| Compound | Space group | System | Method | Average Poisson strain [%] |
|---|---|---|---|---|
| rhombohedral KNbO3 | R3m | +2% uniaxial strain along [11-20] | GGA-PBEsol | -0.466 |
| ordered WS₁.₇₅Se₀.₂₅ | P3m1, No. 156 | +2.4% uniaxial deformation along [11̄00] | PBE+D3(BJ) | -0.391 |
| TaTi₄C₅ | R3̄m, No. 166 | -1.5% uniaxial deformation along [0001] | r²SCAN | 0.312 |
| Li₄Ag₂ZnGe | R3m, No. 160 | +1.5% uniaxial deformation along [0001] | GGA-PBEsol | -0.294 |
| ZnBiF₆ | R3̄, No. 148 | +2.4% uniaxial deformation along [0001] | GGA-PBEsol | -1.505 |
| PdSe | P6₃/mmc, No. 194 | +1% uniaxial deformation along [0001] | r²SCAN | -0.389 |
| ScCuTe2 | P3m1 | +2% uniaxial strain along [11-20] | GGA-PBE | -0.636 |
| β-Si3N4 | P63/m | +2.25% uniaxial strain along [0001] | GGA-PBE | -0.405 |
| δ2-MoN | - | +1% uniaxial deformation along [0001] | GGA-PBEsol | -0.307 |
| YSc2InN4 | I4/mmm | -1.5% uniaxial strain along [110] | GGA-PBE | 0.338 |
| TaNiAl₂ | I4̄m2, No. 119 | -1.5% uniaxial deformation along [001] | GGA-PBE | 0.489 |
| ordered Si₀.₅Ge₀.₂₅Sn₀.₂₅ | R3m, No. 160 | +0.8% uniaxial deformation along [11̄00] | r²SCAN | -0.157 |